Simulation summary

compound	system	theory	remark	result
Fe–Tc pair (neutral atoms, isolated)	lowest-lying state found, unrestricted orbitals	scalar-relativistic ωB97M-V	unlike r2SCAN's	net number of unpaired spins (1.3 Å apart) 1; net number of unpaired spins (1.6 Å apart) 1; net number of unpaired spins (1.8 Å apart) 1
Ru–Pt pair (neutral atoms, isolated)	lowest-lying state found, unrestricted orbitals	scalar-relativistic r2SCAN	-	net number of unpaired spins (1.8 Å apart) 4; net number of unpaired spins (2 Å apart) 4; net number of unpaired spins (2.2 Å apart) 4
B–W pair (neutral atoms, isolated)	lowest-lying state found, unrestricted orbitals	scalar-relativistic PBE0	unlike r2SCAN's	net number of unpaired spins (1.8 Å apart) 5
an isolated pair of neutral He and Cl atoms	lowest electronic state found, spin-unrestricted	scalar-relativistic r2SCAN	-	net number of unpaired spins (0.05 Å apart) 1; net number of unpaired spins (0.07 Å apart) 1; net number of unpaired spins (0.1 Å apart) 1; net number of unpaired spins (0.125 Å apart) 1; net number of unpaired spins (0.15 Å apart) 1; net number of unpaired spins (0.2 Å apart) 1
an isolated pair of neutral Mg and W atoms	lowest electronic state found, spin-unrestricted	scalar-relativistic Hartree-Fock	unlike r2SCAN's	net number of unpaired spins (1 Å apart) 4; net number of unpaired spins (1.1 Å apart) 4; net number of unpaired spins (1.2 Å apart) 4; net number of unpaired spins (1.3 Å apart) 4; net number of unpaired spins (1.5 Å apart) 6; net number of unpaired spins (1.6 Å apart) 6
B–Se pair (neutral atoms, isolated)	lowest-lying state found, unrestricted orbitals	scalar-relativistic r2SCAN	-	net number of unpaired spins (0.35 Å apart) 1; net number of unpaired spins (0.4 Å apart) 1; net number of unpaired spins (0.45 Å apart) 1; net number of unpaired spins (0.5 Å apart) 1; net number of unpaired spins (0.6 Å apart) 1; net number of unpaired spins (0.7 Å apart) 1
an isolated pair of neutral Fe and Tl atoms	lowest electronic state found, spin-unrestricted	scalar-relativistic CCSD(T)	less sure, as one determinant describes the pair poorly; unlike r2SCAN's	net number of unpaired spins (1.6 Å apart) 1
P–Co pair (neutral atoms, isolated)	lowest-lying state found, unrestricted orbitals	scalar-relativistic r2SCAN	-	net number of unpaired spins (1.8 Å apart) 4; net number of unpaired spins (2 Å apart) 4
Mg–Ba pair (neutral atoms, isolated)	lowest-lying state found, unrestricted orbitals	scalar-relativistic r2SCAN	-	net number of unpaired spins (0.5 Å apart) 2; net number of unpaired spins (0.6 Å apart) 2; net number of unpaired spins (0.8 Å apart) 4; net number of unpaired spins (0.9 Å apart) 4; net number of unpaired spins (1 Å apart) 4; net number of unpaired spins (1.2 Å apart) 2
As–Te pair (neutral atoms, isolated)	lowest-lying state found, unrestricted orbitals	scalar-relativistic r2SCAN	-	net number of unpaired spins (0.8 Å apart) 1; net number of unpaired spins (0.9 Å apart) 1; net number of unpaired spins (1 Å apart) 1; net number of unpaired spins (1.1 Å apart) 1; net number of unpaired spins (1.2 Å apart) 1; net number of unpaired spins (1.3 Å apart) 1
an isolated pair of neutral N and Lu atoms	lowest electronic state found, spin-unrestricted	scalar-relativistic Hartree-Fock	unlike r2SCAN's	net number of unpaired spins (1 Å apart) 2; net number of unpaired spins (1.1 Å apart) 2; net number of unpaired spins (1.2 Å apart) 2; net number of unpaired spins (1.5 Å apart) 2; net number of unpaired spins (1.6 Å apart) 2
He–Na pair (neutral atoms, isolated)	lowest-lying state found, unrestricted orbitals	scalar-relativistic r2SCAN	-	net number of unpaired spins (0.25 Å apart) 1; net number of unpaired spins (0.3 Å apart) 1; net number of unpaired spins (0.35 Å apart) 1; net number of unpaired spins (0.4 Å apart) 1; net number of unpaired spins (0.45 Å apart) 1; net number of unpaired spins (0.5 Å apart) 1
Zr–Cs pair (neutral atoms, isolated)	lowest-lying state found, unrestricted orbitals	scalar-relativistic MP2	less sure, as one determinant describes the pair poorly; unlike r2SCAN's	net number of unpaired spins (2.6 Å apart) 3
Xe–Ir pair (neutral atoms, isolated)	lowest-lying state found, unrestricted orbitals	scalar-relativistic LDA	unlike r2SCAN's	net number of unpaired spins (2.6 Å apart) 1
Nb–Ta pair (neutral atoms, isolated)	lowest-lying state found, unrestricted orbitals	scalar-relativistic PBE0	unlike r2SCAN's	net number of unpaired spins (2 Å apart) 2
Si–Re pair (neutral atoms, isolated)	lowest-lying state found, unrestricted orbitals	scalar-relativistic r2SCAN	-	net number of unpaired spins (2 Å apart) 3
an isolated pair of neutral Be and La atoms	lowest electronic state found, spin-unrestricted	scalar-relativistic MP2	less sure, as one determinant describes the pair poorly; unlike r2SCAN's	net number of unpaired spins (1.8 Å apart) 3
an isolated pair of neutral Ar and Sb atoms	lowest electronic state found, spin-unrestricted	scalar-relativistic LDA	unlike r2SCAN's	net number of unpaired spins (0.5 Å apart) 1
Lu–Bi pair (neutral atoms, isolated)	lowest-lying state found, unrestricted orbitals	scalar-relativistic Hartree-Fock	unlike r2SCAN's	net number of unpaired spins (2.6 Å apart) 2
an isolated pair of neutral Co and Hg atoms	lowest electronic state found, spin-unrestricted	scalar-relativistic LDA	unlike r2SCAN's	net number of unpaired spins (1.2 Å apart) 1
Ne–Ti pair (neutral atoms, isolated)	lowest-lying state found, unrestricted orbitals	scalar-relativistic CCSD(T)	unlike r2SCAN's	net number of unpaired spins (2.6 Å apart) 2; net number of unpaired spins (2.8 Å apart) 2
S–Ca pair (neutral atoms, isolated)	lowest-lying state found, unrestricted orbitals	scalar-relativistic CCSD(T)	unlike r2SCAN's	net number of unpaired spins (0.7 Å apart) 2; net number of unpaired spins (1.1 Å apart) 0.00
B–Al pair (neutral atoms, isolated)	lowest-lying state found, unrestricted orbitals	scalar-relativistic r2SCAN	spin-contaminated, so the true ground state's may differ	net number of unpaired spins (1.3 Å apart) 2; net number of unpaired spins (1.4 Å apart) 2; net number of unpaired spins (1.5 Å apart) 2; net number of unpaired spins (1.6 Å apart) 2; net number of unpaired spins (1.8 Å apart) 2
Ba–Ta pair (neutral atoms, isolated)	lowest-lying state found, unrestricted orbitals	scalar-relativistic r2SCAN	-	net number of unpaired spins (1.5 Å apart) 3; net number of unpaired spins (1.6 Å apart) 3; net number of unpaired spins (1.8 Å apart) 3; net number of unpaired spins (2 Å apart) 5; net number of unpaired spins (2.2 Å apart) 5; net number of unpaired spins (2.4 Å apart) 5